First-principles data

* L11 NiCu, -2.4% axial strain in the [11̄00] direction: DFT-PBEsol (remark: doubtful) density of states within about 0.2 eV of the Fermi level 0.836 states/eV per atom
* trigonal PdWS₃Se (#156), at a pressure of 3 GPa: DFT-PBE density of states within about 0.2 eV of the Fermi level 0.292 states/eV per atom